Computed values

| Formula | Symmetry | Method | ⟨dNN⟩ for I [Å] |
|---|---|---|---|
| orthorhombic ordered CsAuI0.75Br2.25 | Amm2 | r2SCAN | 2.737 |
| Cs4Pb2Cl4IBr3 | Amm2 | HSE06 | 3.240 |
| monoclinic CsI2 | C2/m | HSE06 | 3.061 |
| orthorhombic RbICl | Cmcm | HSE06 | 2.981 |
| orthorhombic K2MnI3Cl3 | Fmm2 | r2SCAN | 2.737 |
| orthorhombic K2PtI2Br2 | Cmmm | PBEsol | 2.604 |